DFT results

At the r²SCAN level, a Ga atom (bonded to 4 O; 3.55 Å from the defect) at interstitial H (charge +1; as a hydroxyl; nearest metals Zn at 2.4 Å, In at 2.6 Å, In at 2.7 Å, Zn at 2.9 Å and Zn at 3.0 Å) in a-InGaZnO4 cooled at a rate of 3 × 10¹² K/s (remark: not checked against measurements; a learned potential made the glass; without the cell's charged background, about 0.2 eV higher per unit of positive charge; with the core hole its sign may differ) shows a ΔE_B(Ga 1s, initial state) with respect to the pristine-film Ga average of 0.11 eV and an initial-state gallium 1s core-electron binding energy minus that of the same atom without the defect of 0.30 eV.
According to ωB97M-V/SMD//B3LYP-D4, the aqueous cleavage of the Si-N bond of Si(NHSiH3)(NH2)2-NHSiH3 (a cluster model of silicon nitride) by HF2⁻ (3 further explicit waters, etchant at 1 mol/L, associative path) (remark: this method missed its lab check; probably overstates the barrier, as another protonated group would leave first; ωB97M-V's Si-N barriers are far below those from measured etch rates) has an in vacuo electronic energy contribution to the free energy of activation at 25 °C of 67.2 kJ/mol, an implicit-solvent correction to the activation free energy at 25 °C of 14.4 kJ/mol, a zero-point correction to the Gibbs free energy barrier at 25 °C of -16.2 kJ/mol, a finite-temperature enthalpy correction to the Gibbs free energy barrier (without ZPVE) at 25 °C of -0.7 kJ/mol and a −TΔ‡S (25 °C) of 1.4 kJ/mol.